When a Ga atom (bonded to 4 O; 2.80 Å from the defect) at interstitial H (charge +1; as a hydroxyl; nearest metals Zn at 2.3 Å, In at 2.5 Å, In at 2.6 Å, Ga at 2.8 Å and Zn at 3.0 Å) in InGaZnO4 in the amorphous phase is calculated with r2SCAN (remark: such values missed their lab check; a learned potential made the glass), the ⁷¹Ga QCC (C_Q) is 11.5 MHz and the EFG asymmetry parameter η is 0.38.
We ran transition-state theory on HSE06-D3(BJ)//r²SCAN+rVV10 on the etch step (*O)2SiF2 + H2O(g) → (*O)SiF2(OH) + *OH (H2O breaking the Si-O back bond) on a-SiO2 with 4.1 OH/nm² (at a site where one Si atom starts bonded to F at 1.58, F at 1.58, O at 1.59, O at 1.61 Å, 1.45 nm² cell) (remark: r2SCAN+rVV10 missed its lab check on barriers; one patch of a glass that a learned potential made; one site of one small amorphous model; the reference surface relaxed to a lower form; the surface is metastable, as it has a lower form) and found that its log10 of the rate in s⁻¹ at which a free site reacts over the barrier with the gas at 1 Torr, 25 °C is -7.9, its log10 of the rate in s⁻¹ at which a free site reacts over the barrier with the gas at 1 Torr, 250 °C is -3.7, its log10 of the rate in s⁻¹ at which a free site reacts over the barrier with the gas at 1 Torr, 600 °C is -1.4, its log10 of the first-order rate constant in s⁻¹ for reaction of the adsorbed reactant at 25 °C is -1.8, its log10 of the first-order rate constant in s⁻¹ for reaction of the adsorbed reactant at 250 °C is 4.4 and its log10 of the first-order rate constant in s⁻¹ for reaction of the adsorbed reactant at 600 °C is 7.7.